ωB97X-D3(BJ) run on gas-phase oxidative addition Ir(EtCp) + CH3CH2I → Ir(C2H5)(EtCp)I finished: S(products) − S(reactants) at 298 K and 1 bar = -200.8 J/(mol K), ΔZPE_rxn = 6.8 kJ mol⁻¹
r2SCAN ΔSCF on r2SCAN+rVV10 geometries run on bare Mo(110), Cl atom (bonded to 3 Mo of the surface) of adsorbed atomic Cl, coverage 0.89 per nm² finished: Cl 2p3/2 binding energy (referenced to the Fermi level, calibrated to one measured line) = 199.36 eV